Simulation summary

Q: What does r2SCAN give for the (10-12) face of lithium hexafluorogermanate (Li2GeF6) (No. 150)?
A: The E_surf is 0.4 J m⁻².

Q: What does r2SCAN give for the (110) face of ScCo (No. 221) (no spin)?
A: The E_surf is 2.0 J m⁻².

Q: What does r2SCAN give for the (10-11) face of La7LuTi8Sb8O48 (No. 149)?
A: The E_surf is 1.0 J m⁻².

Q: What does r²SCAN+rVV10 give for the (010) face of HfNb2C2 (No. 71)?
A: The E_surf is 2.5 J m⁻².